First-principles data

We ran RPBE on tetragonal niobium trialuminide (NbAl$_{3}$) [I4/mmm, #139] (D0₂₂, [100] uniaxial compression, all other stress components zero) (remark: past the first instability in r2SCAN) and found that its true compressive stress at 12% compression is 20.8 GPa, its true compressive stress at 12.5% compression is 20.6 GPa, its true compressive stress at 13% compression is 19.8 GPa and its true compressive stress at 14% compression is 16.2 GPa.
We ran HSE06 on r2SCAN geometries on an In atom (neighbours O at 2.04, 2.11, 2.16, 2.16, 2.25 and 2.36 Å; nearest metal In at 3.29 Å; 2.29 Å from the defect) at interstitial H (charge +1; as a hydroxyl; nearest metals In at 2.3 Å, In at 2.5 Å, In at 2.8 Å, In at 2.8 Å and In at 2.8 Å) in a-InGaO (In:Ga = 2:1) (remark: such values missed their lab check, which had only other elements; a learned potential made the glass; the sign means little, as η is near 1) and found that its quadrupole coupling constant C_Q of ¹¹⁵In is 307 MHz and its quadrupolar asymmetry parameter η$_{Q}$ is 0.90.
We ran HSE on Ba on the Ga site in α-gallium oxide [R$\bar{3}$c, #167] (remark: not checked against measurements) and found that its photoluminescence linewidth at 300 K for recombination of a conduction-band electron with the defect in charge state 0 is 0.75 eV.
We ran DD-r2SCAN on the B-Ga pair (B$_\text{Ga}$–Ga$_\text{As}$) in ZB gallium arsenide (lowest-energy configuration for each charge state) (remark: the spin is unsure) and found that its (+1/0) charge transition level above the VBM is 0.19 eV, its d(E$_{T}$ − E$_{V}$)/dp, +1/0 level is -14 meV/GPa and its pressure coefficient of E$_{C}$ − ε(+1/0) is 128 meV/GPa.
When the reaction Co(acac)2(g) + CH3CH(CH3)OH(g) → Co(s) + CH3C(CH3)O(g) + 4 C2H4(g) + 2 CO2(g) (acac: acetylacetonate) is calculated with RPBE//rev-vdW-DF2 (remark: this method missed its lab check, putting depositions too far uphill), the reaction energy (electronic) is 1.28 eV, the reaction Gibbs energy at 200 °C with all gaseous species at partial pressures of 1 bar is -2.92 eV, the reaction Gibbs energy at 300 °C with all gaseous species at partial pressures of 1 bar is -3.71 eV and the reaction Gibbs energy at 400 °C with all gaseous species at partial pressures of 1 bar is -4.49 eV.
When the metal with the most spin at an O vacancy holding one H (charge 0; with one electron trapped on metals) in amorphous In-Ga oxide (In:Ga = 1:5) is calculated with LAK on r2SCAN geometries (remark: not checked against measurements; a learned potential made the glass; the isotropic part lacks core polarization; such forms are almost never the stable ones; some sites may ionize in a larger cell; some sites aren't minima in HSE06; some sites have a separate and much higher structure than the next lower charge's), the isotropic ¹¹⁵In hyperfine coupling, mean over 8 sites where that is In is 4258 MHz, the isotropic hyperfine coupling constant (hfcc) of indium-115, minimum for the 8 sites in which that atom is indium is 2614 MHz, the ¹¹⁵In isotropic hyperfine parameter a$_{iso}$ (upper end of the range over 8 sites where that metal is In) is 6592 MHz and the 1σ dispersion of A$_{iso}$(¹¹⁵In) among 8 sites where that is In is 1454 MHz.
We ran ωB97M-V/SMD//B3LYP-D4 on the aqueous cleavage of the Si-O bond of Si(C(CH3)3)(OH)2-OSiH3 (a cluster model of a low-k film or a silane's monolayer) by acid hydrolysis with H3O⁺ (3 further explicit waters, etchant at 1 mol/L, associative path) (remark: this method missed its lab check; in ωB97M-V/SMD it lies below a neighboring minimum, so is no barrier from that side; probably too high, as the hydronium must stay beside the bond) and found that its Gibbs energy of the Si–O cleavage transition state (TS2) at 25 °C measured from the reactants at infinite separation is 94.3 kJ mol⁻¹.
We ran r2SCAN+rVV10 on the reaction Si-O + CH3OH → Si-OCH3 + H-O of one molecule with one Si-O bond in La$_{2}$Si$_{2}$O$_{7}$ in non-crystalline form (attack on Si bonded to 4 O, cleaving one typical 1.66 Å bond to O that bridges 2 Si at 118°) (remark: barely checked against measurements; a learned potential made the glass; other bonds change too; probably about 0.2 eV too low, to judge by coupled cluster on molecules; the search is unsure in glasses with a metal) and found that its E(TS) − E(free molecule) − E(empty glass) is 2.50 eV.
We ran PBEsol on HSE06 geometries on the W-O pair (W$_\text{Hf}$–O$_\text{i}$) in ordered Hf$_{0.5}$Zr$_{0.5}$O$_{2}$ [Pc, #7] (polar orthorhombic phase, Hf and Zr in alternate (001) planes, charge -1, spin 1/2, about C1 symmetry, nucleus: W with 7 O at 1.85 to 2.24 Å, part of the defect and with the most spin) (remark: transition-metal guests' couplings missed their lab check; much of the isotropic part may be the PAW potential's error; the PAW potential made test molecules' isotropic parts too large; the orbital term is left out, and may be large; the isotropic part lacks core polarization) and found that its ¹⁸³W isotropic hyperfine coupling constant is -100 MHz.
We ran rev-vdW-DF2 on the reaction CH3CH2OH* → CH2CH2OH* + H* on Rh(111) precovered with 3.0 CH2CHCH2 per nm² (1.01 nm² cell) (remark: this method missed its lab check on clean surfaces' barriers; any barrier to entering the layer is left out) and found that its apparent activation energy relative to the gas-phase reactant is 0.28 eV.
We ran HSE on carbon interstitial near the interface of nitrided SiO$_{2}$ on polar 4H-SiC surfaces (1.8 Å into the amorphous SiO2 from interface 1, the Si face, (0001), of 4H-SiC against nitrided SiO2, bonded to 1 C + 1 H at charge +2, bonded to 1 C + 2 Si at charge -2) (remark: one site in one model; a metastable level; the defect moves or rebonds away from this site; this method missed its lab check; includes rebonding) and found that its vertical transition level for charge +1 to 0 above the VBM of 4H-SiC is 2.45 eV, its E$_{rel}$ (q: +1 → 0, after the vertical transition) is 1.94 eV and its configuration coordinate displacement ΔQ for the +1/0 transition is 13.8 amu^½ Å.
We ran r2SCAN+rVV10 on orthorhombic (oIII, Pca2_1) HfO$_{2}$ with 1.56% of its oxygen sites left vacant without charge compensation (Hf$_{32}$O$_{63}$ supercell of a (001) film at 0% biaxial strain, uniform switching path through Pbcm with oxygen crossing the cation planes) (remark: not checked against measurements) and found that its ΔE$_{sw}$ (switching barrier) is 160.3 meV per formula unit, its energy offset of the reversed-polarization state from the starting state, without dopant migration is 0.0 meV per formula unit and its P$_{sp}$ (half the switching charge along c) is 67.5 μC/cm².
We ran r²SCAN on an O atom (bonded to 2 In and 1 Zn; 2.88 Å from the defect) at an O vacancy holding two H (charge 0; as two H on metals; the missing O was bonded to 4 In; nearest metals In at 2.1 Å, In at 2.2 Å, In at 2.3 Å, In at 2.4 Å and Ga at 3.2 Å) in amorphous oxide with a metal composition of In:Ga:Zn = 4:1:1 (remark: such values missed their lab check; a learned potential made the glass) and found that its electric quadrupole coupling constant C_Q of the O-17 nucleus is 3.98 MHz and its quadrupolar asymmetry parameter η$_{Q}$ is 0.21.
When an O atom (bonded to 2 In and 2 Zn at 1.99 to 2.21 Å) in a-InZnO (In:Zn = 1:3) (pristine, quenched model 6) is calculated with r2SCAN with semicore states (remark: such values missed their lab check; a learned potential made the glass), the electric quadrupole coupling constant C_Q of the O-17 nucleus is 3.48 MHz.
When a C atom (bonded to H and 2 C; one of 4 alike) of intact adsorbed benzotriazole on hydroxylated monoclinic ZrO2(-111), with 4.5 bridging OH per nm² (coverage 0.75 per nm²) is calculated with r2SCAN ΔSCF on r2SCAN+rVV10 geometries (remark: not checked against measurements; at best metastable, as a reacted form is lower; a bond of the surface opens), the core-level C 1s binding-energy shift (relative to C bonded to H and 2 C in gaseous benzotriazole, a mean over 4 such atoms) is -0.61 eV, the initial-state part of the C 1s shift (relative to C bonded to H and 2 C in gaseous benzotriazole, a mean over 4 such atoms) is 0.29 eV and the final-state (screening) part of the C 1s shift (relative to C bonded to H and 2 C in gaseous benzotriazole, a mean over 4 such atoms) is -0.90 eV.
We ran HSE06-D3(BJ)//r2SCAN+rVV10 on the reaction Si3H8(g) → SiH(SiH3)2* + H* (dissociative adsorption; SiH(SiH3)2 goes to the Ge rest atom and H to the Ge adatom) at an adatom and the nearest rest atom (bare Ge and bare Ge) on 2×2 adatom structure of clean Ge(111) (in-plane supercell area 1.66 nm²) (remark: not checked against measurements) and found that its energy of adsorption before reaction, with negative values for bound states is -0.70 eV and its reaction energy from separated reactants to product is -0.70 eV.
When a loss peak (mostly the Si-H stretch of SiH bonded to three Si) in the infrared difference spectrum (after less before, reacting groups only, field normal to the surface, 20 cm-1 line width) of the step SiH3* → SiH* + H2(g) (at two bonded surface atoms (Si-SiH3 and Si-H)) on otherwise H-terminated Si(110) (1.3 nm² per periodic cell) is calculated with r2SCAN+rVV10 (remark: not checked against measurements; the product may have lower forms), the IR intensity loss per cell (equivalent single line of the same peak height) is 8.3 km/mol.
When a single Cu adatom at a close-packed step of Pt(100) is calculated with RPBE, the energy at the lower step edge relative to the terrace is -0.077 eV.
When one triplet O2 molecule in GeO$_{2}$ in non-crystalline form (at one cell's bottleneck, in a ring of 7 Ge and 7 O atoms, centred 2.33 Å from the nearest atom of the undisturbed glass, closest contact O to O 2.65 Å) is calculated with PBE0-D3(BJ) on r2SCAN+rVV10 geometries (remark: not checked against measurements; a learned potential made the glass; the search can miss sites where the gas takes an electron or reacts), the activation energy of permeability (peak of the lowest-barrier path across the glass, gas-phase reference) is 0.41 eV and the bottleneck energy of the easiest diffusion path through the glass, relative to the most stable site is 0.60 eV.
We ran r²SCAN on La on the Sn site in ordered inverse spinel zinc orthostannate [P4$_{1}$22, #91] (remark: the spin is unsure) and found that its no. of unpaired e⁻ (charge 0) is 1 and its no. of unpaired e⁻ (charge -1) is 0.0.
When an F atom (bonded to Ti of the surface) of reacted TaF5 (split into F4Ta (on Si and Ti) and F (on Ti)) on bare C54-TiSi2(001) (coverage 0.64 per nm²) is calculated with RPBE ΔSCF on r2SCAN+rVV10 geometries (remark: its lab check passed, but had no case like this; the thin slab distorts; the surface is metastable, as it has a lower form; other products may be lower), the binding energy of the F 1s photoemission line (zero at the Fermi level, calibrated using one measured line) is 683.62 eV.
We ran RPBE//r2SCAN+rVV10 on the etch step (*C)2(*CH)CH + H2O(g) → (*C)2CH(OH) + *CH2 (H2O breaking the C-C dimer bond) on diamond(100)(2×1) with a single H on every dimer atom (A$_{cell}$ = 1.01 nm²) (remark: not checked against measurements) and found that its energy change on adsorption of the intact reactant (negative if bound) is 0.06 eV and its product energy relative to the separated reactants is 2.38 eV.
When Rh-doped Cu(111) (one substitutional dopant, site 4.1 Å below the surface) is calculated with r2SCAN+rVV10 on rescaled rev-vdW-DF2 geometries (remark: the same calculation in rev-vdW-DF2 missed its lab check on pure metals), the substitutional formation energy E$_{form}$ (Rh supplied by solid rhodium, Cu removed to solid copper) is -0.09 eV.
When a surface O atom (bonded to H and Zn, and to Ga of the adsorbate; 0.5 Å above the adsorbate-free surface's top heavy atom) beside the adsorbed product of the step O-GaMe2* + H2O → O-GaMe(OH)* + CH4 (earlier: GaMe3 binds at O-H and loses Me as CH4) on hydroxyl-covered wurtzite-type ZnO(0001) bearing 5.6 bridge-bonded OH groups per square nanometer (adsorbed at an areal density of 0.92/nm²) is calculated with HSE06 ΔSCF on r2SCAN+rVV10 geometries (remark: its lab check passed, but had no case like this; the slab has an unscreened polarization field; the slab's own field lowers the top's lines by roughly 0.2 eV against the substrate's; the product may have lower forms), the O 1s binding energy (referenced to the vacuum level of the adsorbate-free surface, calibrated to one measured line) is 534.85 eV and the E$_{B}$(O 1s) − E$_{B}$(substrate O 1s) is 1.74 eV.
When a surface F atom (bonded to Hf, and to Al of the adsorbate; 0.1 Å above the adsorbate-free surface's top heavy atom) beside intact adsorbed AlCl3 on fluorinated ($\bar{1}$11) facet of m-HfO$_{2}$ (θ_F = 18.3 nm⁻²) (adsorbed at an areal density of 0.76/nm²) is calculated with r2SCAN on r2SCAN+rVV10 geometries (remark: the surface is metastable, as it has a lower form; a bond of the surface opens), the Bader atomic charge q(F) in the electronic ground state is -0.82 e and the Bader charge of F with the core hole (hole charge included) is -0.03 e.
When N(CH3)2 adsorbed on Si-terminated tetragonal MoSi2(112) precovered with 1.2 N(CH3)2 per nm² (slab cell with a surface area of 1.65 nm²) is calculated with r2SCAN+rVV10//rev-vdW-DF2 (remark: the same calculation in rev-vdW-DF2 missed its lab check on clean surfaces), the formation energy referenced to gas-phase CH$_{4}$, NH$_{3}$ and H$_{2}$ is 0.86 eV.
When the Si-Si pair (Si$_\text{N}$–Si$_\text{N}$) in β-silicon nitride (charge +1, spin 1/2, on the N site with 3 Si at a mean 1.73 Å and the N site with 3 Si at a mean 1.73 Å, about C3 symmetry, nucleus: Si with 4 Si at 2.20 to 2.43 Å, part of the defect and with the most spin) is calculated with DD-PBE0 on HSE06 geometries (remark: this charge is never the stable one), the net unpaired spin inside the atomic Voronoi polyhedron is 0.326 electrons.
We ran ωB97X-D3(BJ) on the transition state of the gas-phase reaction RuCp2 + Si(OH)(OSiH3)3 → RuCp(OH) + Si(OSiH3)3(cyclo[CHCHCHCHCH]) (singlet path, step 2 of 2; second reactant: a molecular model of a lone silanol; surface modeled: silica) (remark: another of the model's groups binds in the highest saddle, which may lie too low) and found that its d(Si–C) for the bond formed by the reaction is 1.86 angstrom and its Mayer bond order for the silicon–carbon bond established in the course of the reaction is 1.03.
When the Si-Si bond scission of the silicon model cluster SiF$_{3}$-SiF$_{3}$ by F⁻ in water (3 added explicit waters, c(etchant) = 1 mol/L, along the associative path) is calculated with PBE0-D3(BJ)/SMD//B3LYP-D4 (remark: this method missed its lab check; the change with temperature is unreliable), the log₁₀(k$_{TST}$/s⁻¹) per bond (80 °C, [etchant] = 1 M) is 5.0.
We ran PBEsol on r2SCAN geometries on Sb on the Pd site in hexagonal palladium silicide (Pd$_{2}$Si) [P$\bar{6}$2m, #189] (most stable of the symmetry-inequivalent sites, chemical-potential limits from the pure elements or the onset of spontaneous vacancies, other compounds neglected) (remark: not checked against measurements) and found that its Sb impurity formation energy in the Pd-rich limit, referenced to bulk Sb is 2.02 eV and its Sb impurity formation energy in the Si-rich limit, referenced to bulk Sb is 0.88 eV.
When the second activated complex formed as H$_{3}$PO$_{4}$ splits the aluminum–oxygen bond of Al(OH)$_{2}$(H$_{2}$O)-OAl(OH)$_{2}$(H$_{2}$O) (a cluster mimicking Al$_{2}$O$_{3}$) in aqueous solution (3 further explicit waters, etchant at 1 mol/L, a path on which the metal first binds the new group; at this point: Al-O breaks) is calculated with B3LYP-D4/C-PCM, the imaginary frequency magnitude is 80 cm^-1.
We ran transition-state theory on r2SCAN+rVV10 on the reaction Al-O + H2 → Al-H + H-O of one molecule with one Al-O bond in HfAl$_{2}$O$_{5}$ in non-crystalline form (attack on Al bonded to 5 O, cleaving one typical 1.82 Å bond to O that links 3 Al, at 98° and 132° to that bond) (remark: not checked against measurements; a learned potential made the glass; other bonds change too; the search is unsure in glasses with a metal; the attacked bond doesn't fully break; no tunnelling or back reaction) and found that its log10 rate coefficient (s⁻¹, molecule already at the bond, 400 °C) is 2.6, its lg r at 400 °C (reaction frequency r per bond in s⁻¹, gas uptake equilibrated at 1 bar) is -13.6, its log10 rate coefficient (s⁻¹, molecule already at the bond, 900 °C) is 6.9 and its lg r at 900 °C (reaction frequency r per bond in s⁻¹, gas uptake equilibrated at 1 bar) is -5.1.